Computed values

crystal	symmetry	case	method	remark	WF [eV]	measured
AlPtFeHf	F-43m, #216	(110) face, d_slab = 6.6 Å	DFT (PBEsol)	doubtful	4.41	-
UCuGa	P63/mmc	(11-20) surface, 6.9 Å film	DFT (r2SCAN)	-	3.89	-
HfZrNbS6	P312	sheet, 1 layer	DFT (r2SCAN)	-	5.46	-
HfPtNiIn	F-43m	(110) surface, 9.0 Å film	HISS+SOC	-	4.28	-
Cu5Au2Pd4	C2/m, #12	(100) face, d_slab = 12.8 Å	DFT (r2SCAN)	-	4.69	-
IrGe	Pnma	(100) surface, 13.9 Å film	DFT (r2SCAN)	-	4.85	-
Ga5Ni4Ru	P4/mmm, #123	(110) face, d_slab = 6.2 Å	DFT (r2SCAN)	-	4.81	-
Au	R-3m, #166	(0001) face, d_slab = 21.4 Å	PBEsol+D3(BJ)	doubtful	5.32	Au (Fm-3m): work function = 5.1 eV (approximate value)
Al5CuRh6	Cmmm, #65	(010) face, d_slab = 18.8 Å	DFT (r2SCAN)	-	4.85	-
Sc6Si2C	Fm-3m	(111) surface, 5.0 Å film	HSE12s	-	3.92	-
HfTi2Sb	Cmcm	(001) surface, 7.8 Å film	DFT (PBEsol)	-	4.03	-
BaPtAuBi2	-	(100) film, about 10 Å thick (on the ordered crystal's own axes), with P for the outermost Bi	DFT (PBEsol)	-	3.75	-